Simulation summary

Q: What does vdW-DF2 give for Be_In (site 2 of 2) in bixbyite In2O3 (No. 206) (substitution level 1/16)?
A: The net magnetic moment of the simulation cell (spin only) is 0.999 μ_B and the maximum site-projected spin moment is 0.226 μ_B.

Q: What does HSE06 hybrid DFT give for Cu_Cr⁰ in cubic spinel CuCr2O4 (28-atom supercell) (remark: doubtful)?
A: The net magnetic moment of the simulation cell (spin only) is 15 μ_B and the maximum site-projected spin moment is 2.870 μ_B.

Task: estimate the r2SCAN meta-GGA result for S_Cl in orthorhombic Cl1 H3 K4 (No. 65) (substitution level 1/8).
Answer: net magnetic moment of the simulation cell (spin only) 1 μ_B and maximum site-projected spin moment 0.718 μ_B

Q: What does MS0 give for H_i⁰ in trigonal C2 Ga2 Mn1 V3 (No. 156) (32-atom supercell) (remark: doubtful)?
A: The net magnetic moment of the simulation cell (spin only) is 10.9 μ_B.

Task: estimate the DD-PBE0 result for In_P⁰ (next to 1 Al and 3 In) in rhombohedral Al3 As1 In1 P3 (No. 160) (32-atom supercell) (remark: doubtful).
Answer: net magnetic moment of the simulation cell (spin only) 0.500 μ_B and maximum site-projected spin moment 0.087 μ_B

Task: estimate the mBEEF result for Al_As⁰ in orthorhombic Al1 As2 Ga3 P2 (No. 35) (32-atom supercell) (remark: doubtful: the moment doesn't fit the electron count, so bands are partly filled on this k-mesh).
Answer: net magnetic moment of the simulation cell (spin only) 1.232 μ_B and maximum site-projected spin moment 0.099 μ_B

Q: What does DFT (PBEsol) give for Na_S⁰ in trigonal Na2 O3 S1 (No. 147) (36-atom supercell)?
A: The net magnetic moment of the simulation cell (spin only) is 3 μ_B and the maximum site-projected spin moment is 0.932 μ_B.

Q: What does r²SCAN+rVV10 give for v_Ge⁰ in monoclinic Ge2 Lu2 O7 (No. 12) (33-atom supercell)?
A: The net magnetic moment of the simulation cell (spin only) is 4 μ_B and the maximum site-projected spin moment is 0.907 μ_B.

Q: What does r²SCAN+rVV10 give for monoclinic Ca3 I16 Mn6 S2 (No. 8) (middle dopant pair)?
A: The net magnetic moment of the simulation cell (spin only) is 28 μ_B, the maximum site-projected spin moment is 4.623 μ_B and the pair interaction energy (negative = attractive) is 0.023 eV.

Q: What does rev-vdW-DF2 give for Br_S (site 1 of 4) in orthorhombic S4 Te1 Zr1 (No. 31) (substitution level 1/16) (remark: doubtful)?
A: The net magnetic moment of the simulation cell (spin only) is 0.103 μ_B and the maximum site-projected spin moment is 0.031 μ_B.

Task: estimate the r2SCAN meta-GGA result for Pt_Cu in orthorhombic CuGeO3 (No. 51) (substitution level 1/6) (remark: not the ground state).
Answer: net magnetic moment of the simulation cell (spin only) 5 μ_B and maximum site-projected spin moment 0.719 μ_B

Q: What does HISS give for Er_Nb in cubic Nb1 O1 (No. 221) (substitution level 1/12)?
A: The net magnetic moment of the simulation cell (spin only) is 2.506 μ_B and the maximum site-projected spin moment is 2.569 μ_B.